(11-20)-oriented HgCdSeTe surface (#156), slab thickness = 4.5 Å / r²SCAN (remark: doubtful: it includes the strain energy of another functional's geometry) / surface energy: 0.16 J/m2
NiMnP (#189) / r2SCAN+rVV10 / density of states within about 0.4 eV of the Fermi level: 0.558 states/eV per atom / spin polarisation near the Fermi level: -22.97 % / largest spin moment on one atom: 2.794 μB
InCl (#63), neutral H in an interstitial position (H_i), supercell size: 24 atoms / GGA-PBEsol / theoretical widest gap near the Fermi level: 0.499 eV / theoretical gap between filled and empty levels: 0.000 eV
Ga3InTeSeS2 (#156) / PET-OMAD-S+D3(BJ) (machine-learned potential) (remark: doubtful: the cell and its end members may not have kept one structure) / energy of mixing from In4TeSeS2 and Ga4TeSeS2 in the P3m1 structure: 5.398 meV/atom